Calculations on B2 YIr (space group Pm-3m) with DFT-r2SCAN yield an elastic constant (C11) of 180 GPa, an elastic constant (C12) of 115 GPa and an elastic constant (C44) of 58.5 GPa.
With DFT-r2SCAN, we obtain for Cd₂PdNpO₆ (space group C2/m) an electron density of states mass of 2.5 m_e, an effective density of conduction states at 300 K of 1e+20 per cm³, a distance to the next conduction band of its spin of 0.70 eV, a distance to the conduction bottom of the other spin of 0.15 eV, a hole mass of 2.9 m_e and a hole density of states mass of 4.6 m_e.
With DFT-r2SCAN, we obtain for Lu₂Nb₂O₇ (space group Fd3̄m) a bulk over shear modulus of 2.17, a longitudinal sound speed of 6.25 km/s, a transverse sound speed of 3.34 km/s, a mean sound speed of 3.73 km/s, a Debye temperature of 483 K and a minimum lattice thermal conductivity of 1.4 W/(m K).
With r2SCAN+rVV10, we obtain for CsRbCu2S2 (space group P21/m) a gap slope with pressure of -70.5 meV/GPa, a computed gap slope with log volume of 1.38 eV, a computed least direct gap slope with log volume of 1.38 eV and a hydrostatic bulk modulus of 19.5 GPa.
Calculations on wurtzite-stannite CZGS with DFT-r2SCAN yield a gap slope with pressure of 52.7 meV/GPa, a computed gap slope with log volume of -4.33 eV, a computed least direct gap slope with log volume of -4.33 eV and a hydrostatic bulk modulus of 82.1 GPa.
With DFT-r2SCAN, we obtain for Ca₄AgZn (space group P4/mmm) (remark: metallic, and in good metals electrons carry most of the heat) an electronic thermal conductivity by Wiedemann Franz at 300 K of 41 W/(m K), a bulk over shear modulus of 1.94, a longitudinal sound speed of 3.89 km/s, a transverse sound speed of 2.15 km/s, a mean sound speed of 2.40 km/s, a Debye temperature of 228 K and a minimum lattice thermal conductivity of 0.47 W/(m K).
With DFT-r2SCAN, we obtain for SrLaMg2 (space group P4/mmm) an electrons per atom (filled shells, La 5d) of 2.9, a band centre from the Fermi level (filled shells, La 5d) of -1.07 eV, an electrons per atom (filled shells, La 4f) of 0.1 and a band centre from the Fermi level (filled shells, La 4f) of -0.62 eV.
With DFT-r2SCAN, we obtain for ZrTi₂CuN (space group P4/mmm) a shear modulus of 86.1 GPa, a Young's modulus of 221 GPa, a Poisson ratio of 0.28, a density of 5.99 g/cm³, a hydrostatic bulk modulus of 168 GPa and a universal anisotropy index of 0.51.
Calculations on NiRh2Pt5 (space group Fmmm) with DFT-r2SCAN yield a net moment of 0.64 μB/atom.
With DFT-r2SCAN, we obtain for Mg₂HgGe (space group Fm3̄m) a nearest neighbours (Mg–Ge) of 2.96 Å and a nearest neighbours (Mg–Hg) of 2.96 Å.
Calculations on Sr₂Zn₃(PO₄)₂(TeO₃)₂ (space group P2₁/c) with DFT-r2SCAN yield an elastic constant (C11) of 150 GPa, an elastic constant (C12) of 53.0 GPa, an elastic constant (C13) of 63.4 GPa, an elastic constant (C22) of 91.4 GPa, an elastic constant (C23) of 37.9 GPa and an elastic constant (C33) of 119 GPa.
Calculations on KBiCl4 (space group C2/c) with DFT-HSE06 yield a computed band gap of 4.84 eV.
Calculations on La₃PtBi (space group Pnma) with r2SCAN+rVV10 yield a states at the Fermi level of 0.76 per eV per atom.
Calculations on C₆H₁₄CuN₄O₁₂ (space group P1̄) with r2SCAN+rVV10 yield a bulk modulus of 25 GPa.
Calculations on Cu₂SBr₂ (space group C2/m) with DFT-r2SCAN yield a reflectance (450 nm) of 14 %, a reflectance (550 nm) of 9 %, a reflectance (633 nm) of 10 % and a reflectance (650 nm) of 10 %.
Calculations on LiMnCl4 (space group P-1) with r2SCAN+U+rVV10 shifted to the HSE06 gap yield a refractive index at 589 nm (at 50° from a) of 1.83, a refractive index at 589 nm (at 38° from c) of 2.23 and a refractive index at 589 nm (at 25° from b) of 2.26.